Calculated properties

Within rSCAN, KLi7O4 (P-43m) is found to have an energy of formation of -1.64 eV per atom. LiBaP (P-6m2) was studied in GGA-PBE, where its energy of formation equals -0.92 eV per atom. Within GGA-PBEsol, Hg2SSe (Cm) (remark: doubtful) is found to have an energy of formation of -0.18 eV per atom. HfWSi4 (Amm2) was studied in PBE+rVV10L (remark: doubtful: it includes the strain energy of another functional's geometry), where its energy of formation equals -0.24 eV per atom. In the lab, AgCl (Fm-3m) shows a formation enthalpy of -127.07 kJ/mol (cerargyrite, 298 K). Within PBE+D3, rock-salt AgCl (remark: doubtful) is found to have an energy of formation of -0.50 eV per atom. Within GGA-PBEsol, In2AuCl3 (P-3m1) is found to have an energy of formation of -0.44 eV per atom. Within rSCAN, Fe3Co (Pmm2) (remark: doubtful: it includes the strain energy of another functional's geometry) is found to have an energy of formation of 0.58 eV per atom. LuMo2FeO8 (P1) was studied in PBE+U, where its energy of formation equals -2.41 eV per atom. Within vdW-DF-C09, Ga2CuIn (P4/mmm) is found to have an energy of formation of 0.14 eV per atom. Pd3As2Se2 (C2/m) was studied in GGA-PBEsol, where its energy of formation equals -0.26 eV per atom. ScInSiGeO7 (C2) (C2 order with 100% unlike pairs) was studied in GGA-PBE, where its energy of formation equals -2.39 eV per atom. When Mg3Sb2 (P-3m1) is measured, the formation enthalpy is -300.1 kJ/mol. Within GGA-PBE, Mg3Sb2 (Pn-3m) (remark: doubtful: it includes the strain energy of another functional's geometry) is found to have an energy of formation of -0.17 eV per atom. Within PET-OMAD-S (machine-learned potential), La2CH2 (I-4m2) is found to have an energy of formation of -0.05 eV per atom. Within LDA, As5SbSe2Te7 (P3m1) (remark: doubtful: it includes the strain energy of another functional's geometry) is found to have an energy of formation of -0.03 eV per atom. Within optB88-vdW, CdZnSSe (R3m) is found to have an energy of formation of -0.72 eV per atom. Within PET-MAD-S 1.6+D3(BJ) (machine-learned potential), Rb4TiPtBr12 (P-3m1) is found to have an energy of formation of -1.62 eV per atom.